Calculated properties

At the GGA-PBE level, Ag2In2Sn in Cm (+2% biaxial strain in the (100) plane) shows an energy difference ΔE with respect to the unstrained lattice of 1.910 meV atom⁻¹ and a half-trace of the in-plane stress tensor (compression negative) of 0.650 GPa.